Calculated properties

HSE06 predicts that hexagonal tungsten disilicide has a calculated widest DOS gap near the Fermi level EF of 0.450 eV and a calculated electronic gap between occupied and empty levels of 0.450 eV. In the lab, WSi2 (hexagonal, P6222) shows a band gap of 0.4 eV (film, thermal gap from intrinsic region above 800 K, metastable phase, sheet resistivity vs temperature).
r2SCAN gives Co substituting for Pd in TiPdTe4 (P-3m1) (1 in 4) a DOS within ~0.4 eV of EF of 0.473 states/eV per atom.